DFT results

Task: estimate the r2SCAN+rVV10//rev-vdW-DF2 result for SiHI_ads → SiH_ads + I_ads on silicon-terminated CoSi2(111) (remark: the same calculation in rev-vdW-DF2 missed its lab check).
Answer: barrier height from the adsorbed reactant to the transition state 0.32 eV

Task: estimate the HSE06 on r2SCAN geometries result for an O atom (bonded to 3 In and 1 Zn; 3.87 Å from the defect) at an O vacancy (charge 0; the missing O was bonded to 1 In and 3 Zn; nearest metals Zn at 1.7 Å, Zn at 1.9 Å, In at 2.0 Å, Zn at 2.5 Å and Ga at 3.5 Å) in am-InGaZnO4 (remark: such values missed their lab check; a learned potential made the glass; it may ionize in a larger cell).
Answer: ¹⁷O NMR quadrupolar coupling parameter C_Q 3.58 MHz

Q: What does B2GP-PLYP-D3(BJ)//ωB97X-D3(BJ) give for the gas-phase dissociative ionization e⁻ + MoF5(SMe) → MoF5 + SMe⁺ + 2 e⁻ (remark: not checked against measurements)?
A: The thermodynamic threshold energy at 0 K is 10.75 eV.

Q: What does DFT-r2SCAN give for an ordered alloy with Sc on 1 of 8 In sites in InP (F-43m, #216) (charge-neutral In7ScP8 cell with F-43m symmetry, under [111] uniaxial tensile stress, remaining stresses zero)?
A: The tensile Cauchy stress σ at a strain of 15% is 12.0 GPa, the tensile Cauchy stress σ at a strain of 16.8% is 12.2 GPa, the tensile Cauchy stress σ at a strain of 17.5% is 12.1 GPa, the tensile Cauchy stress σ at a strain of 18.8% is 11.9 GPa and the tensile Cauchy stress σ at a strain of 20% is 10.6 GPa.

Q: What does transition-state theory on optB88-vdW//r2SCAN+rVV10 give for the reaction aniline → NHPh* + H* (by N-H scission) on a-Al2O3 (F coverage: 7.2 nm⁻²) (1.11 nm² supercell, gas pressure 10 Pa) (remark: r2SCAN+rVV10 missed its lab check on sticking probabilities; includes a rearrangement of the surface; one patch of a glass that a learned potential made; the slab has a lower form; with estimated vibrations)?
A: The decadic logarithm of the rate coefficient in s⁻¹ for reaction out of the adsorbed state at 250 °C is -4.3.

Task: estimate the DFT (LDA) result for P21/c Hf0.5Zr0.5O2 with 6.25% of the cations replaced by Ce (Hf15Zr15Ce2O64 SQS supercell, one configuration, matched to the polar phase's (001) plane at -2% biaxial strain, own lowest-energy orientation) (remark: not checked against measurements).
Answer: pseudocubic short-axis length 4.924 Å, middle pseudocubic lattice parameter 5.111 Å and maximum pseudocubic lattice parameter 5.334 Å

Task: estimate the transition-state theory on r2SCAN+rVV10 result for the reaction OH* + EtOH → OEt* + H2O (EtOH = ethanol) on amorphous Ta2O5 with 4.7 OH/nm² (1.27 nm² supercell, gas pressure 10 Pa) (remark: this method missed its lab check on sticking probabilities; one patch of a glass that a learned potential made; the slab has a lower form).
Answer: log10 of the site-normalized net reaction rate in s⁻¹ at 150 °C, with competing channels neglected 4.4, log10 of the site-normalized net reaction rate in s⁻¹ at 250 °C, with competing channels neglected 4.1, log10 of the site-normalized net reaction rate in s⁻¹ at 350 °C, with competing channels neglected 3.5 and log10 of the site-normalized net reaction rate in s⁻¹ at 450 °C, with competing channels neglected 3.1

Q: What does rev-vdW-DF2 give for CF2C(O)CC(CF)O_ads on copper (111)?
A: The sum of net atomic Bader charges over the adsorbate is -1.28 e, the adsorption-induced work function shift Δφ for a surface area of 1.41 nm² per adsorbate is 0.55 eV and the upper end of the adsorbate's harmonic vibrational spectrum is 1589 cm-1.

Q: What does optB88-vdW//rev-vdW-DF2 give for the reaction SiHSiH* → 2 SiH* on Ru(10-15) (remark: the same calculation in rev-vdW-DF2 missed its lab check; an adsorbate has partly split)?
A: The barrier height from the adsorbed reactant to the transition state is 0.81 eV.

Task: estimate the HSE06-D3(BJ) on r2SCAN+rVV10 geometries result for 2L WS2 (R-type, AbA BcB → AbA CaC sliding) (out-of-plane pressure of 1 GPa, stacking labeled bottom to top, anions in uppercase) (remark: not checked against measurements).
Answer: Δ(V_vac,top − V_vac,bottom) 124.7 mV and 2D ferroelectric polarization (half the magnitude of the out-of-plane dipole change per area on switching) 0.552 pC/m

Q: What does ωB97X-D3(BJ) give for the transition state of the gas-phase reaction MoO2Br2 + HOSiH2OSiH2OH → MoO(OSiH2OSiH2OH)(OH)Br2 (singlet path; path: proton relay through the neighboring OH; second reactant: a molecular model of a pair of neighbouring silanols; surface modeled: silica)?
A: The H-O distance (shorter forming bond) is 1.02 Å, the H-O Mayer bond order (shorter forming bond) is 0.82, the H-O distance (longer forming bond) is 1.35 Å and the H-O Mayer bond order (longer forming bond) is 0.31.

Q: What does r2SCAN ΔSCF on HSE06 geometries give for an O atom (bonded to 2 Si at 1.62 to 1.70 Å with an angle of 129°; 3.3 Å from the defect's centre; 1.1 Å into the amorphous SiO2 from the Si/SiO2 interface at the channel's lower face) at a Si dangling bond (backed by three Si) (charge -1; 0.3 Å into the Si from the Si/SiO2 interface at the channel's lower face) in a stack of HfO2/SiO2 on Si(001) (model 2) (remark: atoms' shifts narrowly missed their lab check; one small model of the interface)?
A: The O 1s BE shift vs. the mean BE inside defect-free a-SiO2 on the channel's top surface is -1.58 eV.

Q: What does r2SCAN-D4//ωB97X-D3(BJ) give for F⁻ formation from gaseous SeOF by electron-induced ion-pair dissociation, leaving SeO⁺ (remark: not checked against measurements)?
A: The thermodynamic threshold energy at 0 K is 10.34 eV.

Q: What does DFT-PBEsol give for randomly placed Si atoms on Mo sites in Mo2N (I41/amd) (6.2 per 100 lattice sites, or 9% of the Mo sites) (remark: the perfect host distorts too; even the perfect host changes shape in PBEsol, so it may not keep this structure; a cell changed shape, which a film might not allow)?
A: The smallest nearest-neighbour separation between silicon atoms is 2.66 Å, the shortest Si–N distance is 1.78 Å, the shortest Si–Mo distance is 2.47 Å, the smallest nearest-neighbour separation between nitrogen atoms is 2.53 Å, the shortest N–Mo distance is 2.00 Å and the smallest nearest-neighbour separation between molybdenum atoms is 2.60 Å.

Q: What does r2SCAN+rVV10 give for a lone ruthenium adatom on a pseudomorphic Pd monolayer film on Mo(110) (remark: not checked against measurements; the added element's arrangement is assumed)?
A: The lowest hopping diffusion barrier is 0.451 eV and the barrier for replacement of a surface-layer atom by the adatom (exchange process) is 0.962 eV.

Task: estimate the HSE06 on r2SCAN geometries result for an O atom (neighbours Zn at 1.94 Å (which has 4 O), In at 2.09 Å (5 O), In at 2.24 Å (6 O), Zn at 2.27 Å (4 O); 1.68 Å from the defect) at an O vacancy (charge +2; the missing O was bonded to 1 In and 3 Zn; nearest metals Zn at 1.9 Å, In at 2.1 Å, Zn at 2.2 Å, Zn at 3.1 Å and Zn at 3.2 Å) in non-crystalline In-Zn oxide of metal composition In:Zn = 1:1 (remark: such values missed their lab check; a learned potential made the glass).
Answer: ¹⁷O NMR quadrupolar coupling parameter C_Q 3.15 MHz and EFG asymmetry parameter η 0.34

Task: estimate the rev-vdW-DF2 on r2SCAN+rVV10 geometries result for one NO molecule on a suspended pristine bilayer of hexagonal SiO2 (remark: r2SCAN+rVV10 missed its lab check on the few such cases measured; partly strain, at r2SCAN+rVV10's lattice constant).
Answer: energy at the top of the permeation barrier, measured from the gas-phase level 0.52 eV, barrier to pass through the sheet from its deepest physisorption well 0.64 eV and overall permeation barrier measured from the well inside the opening 0.56 eV

Task: estimate the ωB97M-V/SMD//B3LYP-D4 with no outer waters result for the reaction of [Fe(H2O)6]³⁺ with C5H5N in water to yield [Fe(C5H5N)(H2O)5]³⁺ and H2O (ligand, in any protonation state: pyridine) (remark: this method missed its lab check; the method's mean absolute error on like measurements is 8.1 log units).
Answer: log K for binding at 25 °C 3.2 and standard free energy of reaction (ΔG°_r, 25 °C) -18.3 kJ mol⁻¹

Task: estimate the HSE06//r2SCAN+rVV10 result for the removal of one surface atom as GeF(g) on HF adsorbed on clean Ge(100)-p(2×2) with tilted dimers, 0.8 molecules nm⁻² (surface area of 1.28 nm² per cell) (remark: not checked against measurements; an upper bound).
Answer: lowest removal energy found among the sites, with any ligands supplied by the surface 4.45 eV

Q: What does rev-vdW-DF2 give for an ordered monolayer of the thiol C18H38S (R-SH → RS* + H*, R = octadecyl, H* on a surface anion) on (001) face of bare monoclinic WO3 (3.69 molecules/nm², 2 per cell) (remark: protons moved, so the layer isn't quite the equation's product)?
A: The no. of gauche bonds in tails is 0 per cell, the ⟨N_bonds⟩ (molecule–surface) is 1 per molecule and the average length of the bonds between the molecule's sulfur and surface tungsten is 2.86 Å.

Q: What does r2SCAN + T-matrix and Boltzmann transport give for Li incorporated on the Zn sublattice in wurtzite ZnO (P6_3mc, #186) (charge state -1, free-carrier scattering neglected, defect concentration 1 × 10²⁰ cm⁻³) (remark: this method missed its lab check on dopants that give free carriers; the defect's scattering is probably a little low; the longest shear waves are probably too slow)?
A: The average phonon-defect relaxation rate 1/τ at 0.5 THz, force-constant change only is 0.0064 ns⁻¹ and the average phonon-defect relaxation rate 1/τ at 1 THz, force-constant change only is 0.11 ns⁻¹.

Task: estimate the r2SCAN with HSE06 band edges result for Sb incorporated on the Y sublattice in YAG (Y3Al5O12) (Ia-3d, #230) (remark: a charge may not be stable; such peaks were too low in GaN).
Answer: luminescence band maximum for radiative capture of an electron by the defect with charge +1 2.73 eV

Q: What does rev-vdW-DF2 give for SiF3* → SiF2* + F* on Ni/Si-terminated NiSi(111)?
A: The F–Si distance in the transition state, breaking bond is 2.16 Å, the ν_imag of the transition state (magnitude, slab frozen) is 115 cm-1, the net atomic Bader charges summed over the adsorbate in the transition state is -0.57 e and the zero-point energy contribution to the forward activation barrier is -0.04 eV.

Q: What does ωB97M-V/SMD//B3LYP-D4 with no outer waters and a literature proton hydration energy give for H⁺ release from aqueous [AlF2(H2O)4]⁺ to form dissolved [AlF2(OH)(H2O)3] (remark: this method missed its lab check; the method's mean absolute error on like measurements is 4.1 log units)?
A: The negative base-10 logarithm of the acid dissociation constant at 25 °C is 3.9 and the standard free energy of reaction (ΔG°_r, 25 °C) is 22.2 kJ mol⁻¹.